Computed values

RuPdZnAl (F-43m)
functional: r²SCAN
volume-specific absorption cross-section σ_abs/V of a small sphere in H₂O (400–700 nm): 19 μm²/μm³
volume-specific absorption cross-section σ_abs/V of a small sphere in H₂O (700–1350 nm): 7.0 μm²/μm³

Ga3Ir2Ca2 (#12)
functional: r²SCAN
volume-specific absorption cross-section σ_abs/V of a small sphere in H₂O (400–700 nm): 20 μm²/μm³
volume-specific absorption cross-section σ_abs/V of a small sphere in H₂O (700–1350 nm): 6.3 μm²/μm³

TiMnRuRh (F-43m)
functional: r²SCAN
volume-specific absorption cross-section σ_abs/V of a small sphere in H₂O (400–700 nm): 8.4 μm²/μm³
volume-specific absorption cross-section σ_abs/V of a small sphere in H₂O (700–1350 nm): 3.5 μm²/μm³

Bi3Sc4Te (#65)
functional: r2SCAN+rVV10
volume-specific absorption cross-section σ_abs/V of a small sphere in H₂O (400–700 nm): 12 μm²/μm³
volume-specific absorption cross-section σ_abs/V of a small sphere in H₂O (700–1350 nm): 5.6 μm²/μm³

Ga4Au2Sc3 (#12)
functional: r²SCAN
volume-specific absorption cross-section σ_abs/V of a small sphere in H₂O (400–700 nm): 14 μm²/μm³
volume-specific absorption cross-section σ_abs/V of a small sphere in H₂O (700–1350 nm): 4.4 μm²/μm³

La3RhTe2 (I4/mmm)
functional: r2SCAN+rVV10
volume-specific absorption cross-section σ_abs/V of a small sphere in H₂O (400–700 nm): 7.4 μm²/μm³
volume-specific absorption cross-section σ_abs/V of a small sphere in H₂O (700–1350 nm): 10 μm²/μm³

Mo2CaSi2C (#123)
functional: r²SCAN
volume-specific absorption cross-section σ_abs/V of a small sphere in H₂O (400–700 nm): 15 μm²/μm³
volume-specific absorption cross-section σ_abs/V of a small sphere in H₂O (700–1350 nm): 4.2 μm²/μm³

Rh4Ag3CaO12 (#204)
functional: r²SCAN
volume-specific absorption cross-section σ_abs/V of a small sphere in H₂O (400–700 nm): 14 μm²/μm³
volume-specific absorption cross-section σ_abs/V of a small sphere in H₂O (700–1350 nm): 5.1 μm²/μm³

Co4NbYB4 (#123)
functional: r²SCAN
volume-specific absorption cross-section σ_abs/V of a small sphere in H₂O (400–700 nm): 15 μm²/μm³
volume-specific absorption cross-section σ_abs/V of a small sphere in H₂O (700–1350 nm): 5.0 μm²/μm³

Ni9Ge4B2 (#121)
functional: r²SCAN
volume-specific absorption cross-section σ_abs/V of a small sphere in H₂O (400–700 nm): 17 μm²/μm³
volume-specific absorption cross-section σ_abs/V of a small sphere in H₂O (700–1350 nm): 5.0 μm²/μm³

In5HfMg4 (#123)
functional: r²SCAN
volume-specific absorption cross-section σ_abs/V of a small sphere in H₂O (400–700 nm): 9.3 μm²/μm³
volume-specific absorption cross-section σ_abs/V of a small sphere in H₂O (700–1350 nm): 2.6 μm²/μm³

Rh3Si2 (P-3m1)
functional: r²SCAN
volume-specific absorption cross-section σ_abs/V of a small sphere in H₂O (400–700 nm): 16 μm²/μm³
volume-specific absorption cross-section σ_abs/V of a small sphere in H₂O (700–1350 nm): 6.9 μm²/μm³

Mg10CaLi2 (#69)
functional: r²SCAN
volume-specific absorption cross-section σ_abs/V of a small sphere in H₂O (400–700 nm): 12 μm²/μm³
volume-specific absorption cross-section σ_abs/V of a small sphere in H₂O (700–1350 nm): 2.4 μm²/μm³

SrRhPtGe2 (I-4m2)
functional: r²SCAN
volume-specific absorption cross-section σ_abs/V of a small sphere in H₂O (400–700 nm): 19 μm²/μm³
volume-specific absorption cross-section σ_abs/V of a small sphere in H₂O (700–1350 nm): 7.3 μm²/μm³

AuHf3C2 (#194)
functional: r²SCAN
volume-specific absorption cross-section σ_abs/V of a small sphere in H₂O (400–700 nm): 18 μm²/μm³
volume-specific absorption cross-section σ_abs/V of a small sphere in H₂O (700–1350 nm): 6.0 μm²/μm³

Zn6Ag2Cu (#65)
functional: r²SCAN
volume-specific absorption cross-section σ_abs/V of a small sphere in H₂O (400–700 nm): 13 μm²/μm³
volume-specific absorption cross-section σ_abs/V of a small sphere in H₂O (700–1350 nm): 2.1 μm²/μm³

Sc4GeAsSe2 (#10)
functional: r²SCAN
volume-specific absorption cross-section σ_abs/V of a small sphere in H₂O (400–700 nm): 15 μm²/μm³
volume-specific absorption cross-section σ_abs/V of a small sphere in H₂O (700–1350 nm): 6.4 μm²/μm³

Lu2Ir2O7 (Fd-3m)
functional: r²SCAN
volume-specific absorption cross-section σ_abs/V of a small sphere in H₂O (400–700 nm): 0.92 μm²/μm³
volume-specific absorption cross-section σ_abs/V of a small sphere in H₂O (700–1350 nm): 13 μm²/μm³

BiCdNa (#186)
functional: r2SCAN+rVV10
volume-specific absorption cross-section σ_abs/V of a small sphere in H₂O (400–700 nm): 11 μm²/μm³
volume-specific absorption cross-section σ_abs/V of a small sphere in H₂O (700–1350 nm): 2.1 μm²/μm³

Al5MnZr (#123)
functional: r²SCAN
volume-specific absorption cross-section σ_abs/V of a small sphere in H₂O (400–700 nm): 15 μm²/μm³
volume-specific absorption cross-section σ_abs/V of a small sphere in H₂O (700–1350 nm): 4.2 μm²/μm³

PdZr3 (#63)
functional: r²SCAN
volume-specific absorption cross-section σ_abs/V of a small sphere in H₂O (400–700 nm): 13 μm²/μm³
volume-specific absorption cross-section σ_abs/V of a small sphere in H₂O (700–1350 nm): 3.6 μm²/μm³

Bi2AgY (#129)
functional: r2SCAN+rVV10
volume-specific absorption cross-section σ_abs/V of a small sphere in H₂O (400–700 nm): 13 μm²/μm³
volume-specific absorption cross-section σ_abs/V of a small sphere in H₂O (700–1350 nm): 5.9 μm²/μm³

PdCu6Sn (P-6m2)
functional: r²SCAN
volume-specific absorption cross-section σ_abs/V of a small sphere in H₂O (400–700 nm): 19 μm²/μm³
volume-specific absorption cross-section σ_abs/V of a small sphere in H₂O (700–1350 nm): 3.0 μm²/μm³

La6Si2AsTe3 (#12)
functional: r2SCAN+rVV10
volume-specific absorption cross-section σ_abs/V of a small sphere in H₂O (400–700 nm): 12 μm²/μm³
volume-specific absorption cross-section σ_abs/V of a small sphere in H₂O (700–1350 nm): 6.2 μm²/μm³